| Formula | Space group | Case | Theory | Result |
|---|---|---|---|---|
| Re-Ni-Sn compound ReNiSn | F4̄3m, No. 216 | - | PBEsol+DMFT | largest long-lived d-shell local moment in the paramagnetic state 0.124 μB; largest instantaneous d-shell magnetic moment 1.023 μB; effective mass enhancement 1.081 |
| Mn-Co-Bi compound MnCoBi₃ | Cmmm, No. 65 | - | PBEsol+DMFT | largest long-lived d-shell local moment in the paramagnetic state 3.790 μB; largest instantaneous d-shell magnetic moment 3.890 μB |
| Zr2TiSi2 | P4/mbm | - | PBEsol+DMFT | largest long-lived d-shell local moment in the paramagnetic state 0.399 μB; largest instantaneous d-shell magnetic moment 1.656 μB; effective mass enhancement 1.189 |
| VTi₂SSe₅ | P3m1, No. 156 | lattice parameters set to Hf₂VSSe₅ values | PBEsol+DMFT | largest long-lived d-shell local moment in the paramagnetic state 1.269 μB; largest instantaneous d-shell magnetic moment 2.066 μB; effective mass enhancement 2.214 |
| titanium zirconium oxide (Ti₂Zr₂O) | P4/mmm, No. 123 | - | PBEsol+DMFT | largest long-lived d-shell local moment in the paramagnetic state 0.297 μB; largest instantaneous d-shell magnetic moment 1.674 μB; effective mass enhancement 1.210 |
| Co-Pt-Cu compound Co₃Pt₂Cu₂ | C2/m, No. 12 | - | PBEsol+DMFT | largest long-lived d-shell local moment in the paramagnetic state 1.216 μB; largest instantaneous d-shell magnetic moment 1.745 μB; effective mass enhancement 2.941 |
| WTiMoS6 | P3m1 | - | PBEsol+DMFT | largest long-lived d-shell local moment in the paramagnetic state 0.063 μB; largest instantaneous d-shell magnetic moment 1.734 μB; effective mass enhancement 1.073 |
| magnesium cadmium copper oxide (MgCdCu₂O₄) | Cmmm, No. 65 | - | PBEsol+DMFT | largest long-lived d-shell local moment in the paramagnetic state 0.930 μB; largest instantaneous d-shell magnetic moment 0.967 μB |
| V-Mo-Al compound V₂MoAl | P4₂/mmc, No. 131 | - | PBEsol+DMFT | largest long-lived d-shell local moment in the paramagnetic state 0.406 μB; largest instantaneous d-shell magnetic moment 1.927 μB; effective mass enhancement 1.335 |
| ZnCuS₂O₈ | C2/m, No. 12 | +1.5% isotropic strain within the (001) plane | PBEsol+DMFT | largest long-lived d-shell local moment in the paramagnetic state 0.964 μB; largest instantaneous d-shell magnetic moment 0.987 μB |
| Mg-Zr-Ir-Co compound MgZrIrCo | P4₂/mmc, No. 131 | - | PBEsol+DMFT | largest long-lived d-shell local moment in the paramagnetic state 0.183 μB; largest instantaneous d-shell magnetic moment 1.412 μB; effective mass enhancement 1.329 |
| Sc-Ti-In compound Sc₂TiIn | P4/mmm, No. 123 | - | PBEsol+DMFT | largest long-lived d-shell local moment in the paramagnetic state 0.372 μB; largest instantaneous d-shell magnetic moment 1.727 μB; effective mass enhancement 1.155 |
| Re₂TiS₄Se₂ | P3m1, No. 156 | under 2 GPa | PBEsol+DMFT | largest long-lived d-shell local moment in the paramagnetic state 0.089 μB; largest instantaneous d-shell magnetic moment 1.504 μB; effective mass enhancement 1.024 |
| silver thallium manganese telluride (AgTlMnTe₂) | F222, No. 22 | under 1.5 GPa | PBEsol+DMFT | largest long-lived d-shell local moment in the paramagnetic state 4.765 μB; largest instantaneous d-shell magnetic moment 4.791 μB |
| CoV3Ge2 | P3m1 | - | PBEsol+DMFT | largest long-lived d-shell local moment in the paramagnetic state 0.418 μB; largest instantaneous d-shell magnetic moment 1.932 μB; effective mass enhancement 1.430 |
| molybdenum indium carbide (Mo₂In₂C) | P6₃/mmc, No. 194 | +1% isotropic strain within the (0001) plane | PBEsol+DMFT | largest long-lived d-shell local moment in the paramagnetic state 0.109 μB; largest instantaneous d-shell magnetic moment 1.754 μB; effective mass enhancement 1.102 |
| Sn₂NbS₃Se₃ | R3, No. 146 | - | PBEsol+DMFT | largest long-lived d-shell local moment in the paramagnetic state 0.146 μB; largest instantaneous d-shell magnetic moment 1.669 μB; effective mass enhancement 1.062 |
| Rh-Ni compound Rh₂Ni | C2/m, No. 12 | lattice parameters set to Co₂Ni values | PBEsol+DMFT | largest long-lived d-shell local moment in the paramagnetic state 0.183 μB; largest instantaneous d-shell magnetic moment 1.266 μB; effective mass enhancement 1.373 |
| MgRh4Ga3 | Cmmm | - | PBEsol+DMFT | largest long-lived d-shell local moment in the paramagnetic state 0.000 μB; largest instantaneous d-shell magnetic moment 1.129 μB; effective mass enhancement 1.087 |
| Fe-Pt-Ni compound FePt₆Ni | P4/mmm, No. 123 | +1% isotropic strain within the (001) plane | PBEsol+DMFT | largest long-lived d-shell local moment in the paramagnetic state 2.913 μB; largest instantaneous d-shell magnetic moment 3.062 μB |
| Co-Pd-Cu compound Co₂Pd₂Cu | I4mm, No. 107 | - | PBEsol+DMFT | largest long-lived d-shell local moment in the paramagnetic state 1.329 μB; largest instantaneous d-shell magnetic moment 1.797 μB; effective mass enhancement 3.294 |
| Ru-Co-Ag compound Ru₂Co₄Ag | R3m, No. 160 | - | PBEsol+DMFT | largest long-lived d-shell local moment in the paramagnetic state 1.017 μB; largest instantaneous d-shell magnetic moment 1.691 μB; effective mass enhancement 2.121 |
| Ba2RuFeO6 | P4/mmm | P4/mmm order with 33% unlike pairs | PBEsol+DMFT | largest long-lived d-shell local moment in the paramagnetic state 4.162 μB; largest instantaneous d-shell magnetic moment 4.264 μB |
| Ta-Rh-In compound Ta₂Rh₂In | I4/mmm, No. 139 | - | PBEsol+DMFT | largest long-lived d-shell local moment in the paramagnetic state 0.095 μB; largest instantaneous d-shell magnetic moment 1.214 μB; effective mass enhancement 1.085 |
| CoPt3Ni2Si3 | Imm2 | - | PBEsol+DMFT | largest long-lived d-shell local moment in the paramagnetic state 0.208 μB; largest instantaneous d-shell magnetic moment 1.374 μB; effective mass enhancement 1.226 |
| Fe-In compound Fe₃In | Pm3̄n, No. 223 | lattice parameters set to Fe₃Cd values | PBEsol+DMFT | largest long-lived d-shell local moment in the paramagnetic state 2.075 μB; largest instantaneous d-shell magnetic moment 2.493 μB |
| ordered Ga₀.₅Al₀.₅Ni | Fm3̄m, No. 225 | - | PBEsol+DMFT | largest long-lived d-shell local moment in the paramagnetic state 0.037 μB; largest instantaneous d-shell magnetic moment 0.941 μB; effective mass enhancement 1.176 |
| cesium palladium bromide (CsPdBr₃) | P6₃/mmc, No. 194 | lattice parameters set to CsNiBr₃ values | PBEsol+DMFT | largest long-lived d-shell local moment in the paramagnetic state 1.231 μB; largest instantaneous d-shell magnetic moment 1.403 μB |
| Mn-Fe-Co-Ni compound MnFeCo₂Ni | Fmm2, No. 42 | - | PBEsol+DMFT | largest long-lived d-shell local moment in the paramagnetic state 1.730 μB; largest instantaneous d-shell magnetic moment 2.569 μB |
| Mn-Ni-Zn compound MnNi₆Zn | P6̄m2, No. 187 | -3.6% axial strain in the [11̄00] direction | PBEsol+DMFT | largest long-lived d-shell local moment in the paramagnetic state 3.420 μB; largest instantaneous d-shell magnetic moment 3.604 μB |
| Cr-Pt compound CrPt₂ | Cmcm, No. 63 | - | PBEsol+DMFT | largest long-lived d-shell local moment in the paramagnetic state 3.456 μB; largest instantaneous d-shell magnetic moment 3.712 μB |
| barium lead cobalt germanide (BaPbCoGe₂) | I4mm, No. 107 | lattice parameters set to BaPbRhGe₂ values | PBEsol+DMFT | largest long-lived d-shell local moment in the paramagnetic state 0.421 μB; largest instantaneous d-shell magnetic moment 1.449 μB; effective mass enhancement 1.502 |